Task: estimate the PBEsol ΔSCF on r2SCAN+rVV10 geometries result for a surface Ru atom (bonded to 6 Al and 4 Ru, and to N of the adsorbate; level with the adsorbate-free surface's top heavy atom; one of 2 alike) beside reacted NF3 (split into N (on Al and Ru) and 3 × F (on Al and Ru)) on pristine RuAl(110) (surface coverage 1.00 nm⁻²) (remark: its lab check passed, but had no case like this; its calibration, in a metal, may not carry over; other products may be lower).
Answer: core-level Ru 3d5/2 binding energy (from the Fermi level, calibrated to one measured line) 279.29 eV

Q: What does RPBE ΔSCF on r2SCAN+rVV10 geometries give for a surface Ru atom (bonded to H and 9 Ru; 1.3 Å below the adsorbate-free surface's top heavy atom) beside the adsorbed product of the step Ti(NMe2)4 → Ti(NMe2)3* + NMe2* on Ru(0001), with a quarter layer of O in hcp hollows (2×2) (coverage 0.99 per nm²) (remark: its lab check passed, but had no case like this; the product may have lower forms)?
A: The core-level Ru 3d5/2 binding energy (from the Fermi level, calibrated to one measured line) is 279.64 eV and the core-level Ru 3d5/2 binding-energy shift (relative to the substrate's own line) is -0.35 eV.